Simulation summary

Within r²SCAN, Yb2Pd3AuSi4 in P-4m2 is found to have an ε″ (interband, 0.5 eV) of 77, an ε″ (interband, 0.75 eV) of 55, an ε″ (interband, 1 eV) of 31, an ε″ (interband, 1.25 eV) of 23, an ε″ (interband, 1.5 eV) of 18 and an ε″ (interband, 2 eV) of 11.
Within r2SCAN+U shifted to the HSE06 gap, tavorite LiFe(PO4)(OH) is found to have an index of refraction at 589 nm along a principal axis tilted 45° from a of 1.79, a principal refractive index at 589 nm (axis inclined 28° to c) of 1.81 and an index of refraction at 589 nm along another principal axis inclined at 45° to a of 1.86.
CoMnB2O5 in P-1 was studied in r2SCAN+U, where its mean Co spin moment together with the spin it induces in its surroundings equals 3 μ_B and its mean Mn spin moment together with the spin it induces in its surroundings equals 5 μ_B.
Within r²SCAN, Sr2InSbO6 in C2/m is found to have an elastic constant C11 of 265 GPa, an elastic constant C12 of 84.6 GPa, an elastic constant C13 of 113 GPa, an elastic constant C22 of 261 GPa, an elastic constant C23 of 101 GPa and an elastic constant C33 of 265 GPa.